DFT results

Compound; Space group; System; Theory; Result; lab value
Au3TaS4; No. 215; -; evGW0@PBEsol; calculated direct band gap 1.728 eV; -
As2Se3 (diarsenic triselenide); No. 62; -; SCAN; calculated direct band gap 0.932 eV; As2Se3 (phase not stated): smallest direct gap = 2.2 eV (single crystal, optical absorption and photoconduction)
BaCaAs2; No. 187; -2% uniaxial strain along [1-100]; HSEsol+SOC; "calculated direct band gap 0.972 eV; strain-induced change in total energy 2.328 meV per atom; axial stress under uniaxial loading (tensile positive) -1.206 GPa"; -
ZnMg3S3Se; No. 160; +1.5% biaxial strain in the (11-20) plane, other dimensions held; DFT-PBEsol; calculated direct band gap 1.931 eV; -
wurtzite beryllium monosulfide; No. 186; +1.5% biaxial strain in the (11-20) plane, other dimensions held; DFT-r2SCAN; calculated direct band gap 5.603 eV; -
Ba4Sb2O; No. 107; -; rev-vdW-DF2; calculated direct band gap 0.597 eV; -
ScYAl2N4; P2/m; -; mBJ; calculated direct band gap 1.624 eV; -
Cd6MgSe3Te4; No. 160; -; DFT-HSE06; calculated direct band gap 1.090 eV; -
NaTaSe2; P-6m2; -; DFT-r2SCAN; calculated direct band gap 1.411 eV; -
ZnCdSn2P2As2; No. 5; +3% uniaxial strain along [001]; r2SCAN0; calculated direct band gap 1.571 eV; -
In2Ga4AlP7; Imm2; +2% uniaxial strain along [100], other dimensions held; DFT-HSE06; calculated direct band gap 1.911 eV; -
NaLi2ScP2; No. 164; -; DFT-PBEsol; calculated direct band gap 1.000 eV; -
AuInTe2; No. 1; +1.6% biaxial strain in the (001) plane; DFT-PBEsol; calculated direct band gap 0.600 eV; -
Rb2NaAlCl6; No. 225; -; HSEsol; "calculated direct band gap 5.518 eV; optical transition energy (median) 11.40 eV"; -
GaAlB2N4; No. 160; at 3 GPa; r2SCAN-L; calculated direct band gap 3.726 eV; -
SrMg5P4; No. 164; -; DD-PBE0; calculated direct band gap 2.634 eV; -